Formula  Space group  Case  Method  Remark  Result
α-quartz silicon dioxide  P3₂21  lithium-gallium pair (Liᵢ–Ga_Si), q = 0  DFT (r2SCAN)  such values missed their lab check  initial-state Si 2p binding-energy shift from the perfect crystal (mean over 2 atoms 3.7 Å from the defect's centre) -0.54 eV; initial-state Si 2p binding-energy shift from the perfect crystal (one atom 3.9 Å from the defect's centre) 0.57 eV; initial-state Si 2p binding-energy shift from the perfect crystal (one atom 4.0 Å from the defect's centre) 0.34 eV
Zn₂SnO₄ (P₄₁₂₂) doped with Hf on 3.12% of the Zn sites (7.7×10²⁰ cm⁻³)  -  neutral dopant in a periodic supercell, site coordinated by 6 O, undoped r2SCAN lattice parameters, without SOC  DFT (r2SCAN)  not checked against measurements  Fermi level above the conduction band edge (undoped host with as many electrons in rigid bands) 1.380 eV; density of states at the Fermi level (undoped host with as many electrons in rigid bands) 2.2e+21 per eV per cm³